Computed values

a learned potential, on slabs that it relaxed and DFT didn't gives perovskite GdRhO3 a mean surface energy of the equilibrium shape, from slabs that a learned potential relaxed and DFT didn't of 2.07 J/m², a share of the equilibrium shape on its main form of face, from slabs that a learned potential relaxed and DFT didn't of 57 %, a flatness of the equilibrium shape, from slabs that a learned potential relaxed and DFT didn't of 1.01, an elongation of the equilibrium shape, from slabs that a learned potential relaxed and DFT didn't of 1.05 and a sphericity of the equilibrium shape, from slabs that a learned potential relaxed and DFT didn't of 0.93.

HSE06 with spin-orbit coupling gives SnGe4Si3 in P-43m a calculated band gap of 0.7 eV.

HSEsol predicts that Mg8Cd7PbSn16P32 in P-4, no. 81 has a calculated band gap with spin-orbit coupling of 0.70 eV, a density of 4.25 g/cm³ and an energy above competing phases of 31 meV/atom.

r²SCAN predicts that a (0001) slab of Hg3Si4O8 in R-3m, no. 166 has a surface energy of 0.0 J/m².

r²SCAN gives TiPd8 in I4/mmm, no. 139 a volume of 15 Å³ per atom.

HSE06+D3 gives Cs2LiAlAs2 in Ibam, no. 72 a volume of 27 Å³ per atom.

r²SCAN gives RbMnZnAs2 in Pnma, no. 62 a net magnetic moment of 0.0 μB per atom.

r²SCAN+rVV10 gives RbTi6Cl7 in P3, no. 143 a bulk modulus of 33 GPa.